Crystal	System	Method	Remark	Barrier for the same area of wall without the defect [eV]
Al_Hf at the 180° domain wall on (100) in polar orthorhombic HfO2 (space group Pca2_1)	with the tetragonal pattern reversed and the polar layers in register, charge -1, defect at (0, 0, 0) of the non-polar parent's cell, one defect per 51 Å² of wall, wall moving with oxygen crossing the cation plane	PBEsol on r2SCAN+rVV10 geometries	not checked against measurements	0.103